{"formula": "Heusler TiCo2Al", "sg": "Fm-3m", "case": "+2% uniaxial strain along [001]", "xc": "LDA", "net magnetic moment μ [μB/atom]": 0.0, "observed": "unstrained TiCo2Al (Fm-3m): saturation moment per atom = 0.177 μB (at 4.2 or 5 K)"}
{"formula": "tetragonal Mn-Ni-Zn compound MnNiZn2", "sg": "I4/mmm, #139", "case": "at 3 gigapascals", "xc": "LDA", "net magnetic moment μ [μB/atom]": 0.9}